GGA-PBEsol run on Sc2Co3Si (space group No. 194), In_{Si}, substituted fraction x = 1/6 finished: substitutional energy = 2.5 eV
HSE06 run on Y2SiSe (space group No. 141) finished: calculated band gap = 0.0 eV
GGA-PBEsol run on V2CoNiSi2 (space group No. 166), (11-20) surface, thickness t = 5.7 Å finished: E_surf = 2.1 J/m²
GGA-PBEsol run on K3YCl6 (space group R-3), Se substituting for Cl, 1 in 24 finished: total spin magnetic moment of the cell = 1 Bohr magnetons, largest local spin magnetic moment μ_spin = 0.650 Bohr magnetons